formula	symmetry	method	AFQMC cohesive energy [eV/atom]	relative correlation contribution to the cohesive energy [%]
rhombohedral Al₂MgTeSe₃	R3m, #160	AFQMC on cohesion (with the RPA's size correction)	3.77	36
trigonal Be₅BO₅N	P3m1, #156	AFQMC on cohesion (with the RPA's size correction)	6.22	25
rhombohedral CuCa₂NaS₃	R3m, #160	AFQMC on cohesion (with the RPA's size correction)	4.17	32
Ge2B2O7	C2/m	AFQMC on cohesion (with the RPA's size correction)	5.63	37
ilmenite-type lithium metaarsenate	R3̄, #148	AFQMC on cohesion (with the RPA's size correction)	4.37	50
monoclinic ordered Rb₀.₅Li₀.₅O	C2/m, #12	AFQMC on cohesion (with the RPA's size correction)	3.37	51